With r2SCAN, we obtain for 4H-SiC, doped with 10^18.9 cm⁻³ Al, grown at 2200 °C with anion share 0.8 (remark: in holes, at the solubility limit) a log10 of the doping limit per cm³ of 20.62.
With r2SCAN, we obtain for a crystal of WS2 with tantalum doping of 10^20.4 per cm³, thermally annealed at 425 °C following 900 °C growth at anion share 0.3 under hydrogen at 10^−3.5 bar (remark: hydrogen from H2 or its compound with the anion, whichever gives it the lower chemical potential; in holes, at the solubility limit) a log10 of the doping limit per cm³ of 20.69.
Calculations on a crystal of germanium grown at 800 °C with gallium impurities at a density of 10^19.92 cm⁻³ with HSE (25% exact exchange in Si, 33% in Ge) defect energies with mass action (remark: in holes, at the solubility limit) yield a log10 of the doping limit per cm³ of 20.64.
Calculations on a crystal of SnSe with sodium doping of 10^19.03 per cm³, thermally annealed at 250 °C following 380 °C growth at anion share 1 under hydrogen at 10^−2 bar with HSE (33% exact exchange) defect energies in mass action (remark: in holes, at the solubility limit) yield a log10 of the doping limit per cm³ of 19.17.
With HSE (33% exact exchange) defect energies in mass action, we obtain for a crystal of SnS with lithium doping of 10^18.32 per cm³, thermally annealed at 250 °C following 350 °C growth at anion share 1 under hydrogen at 10^−2 bar (remark: hydrogen from H2 or its compound with the anion, whichever gives it the lower chemical potential; in holes, at the solubility limit) a log10 of the doping limit per cm³ of 19.50.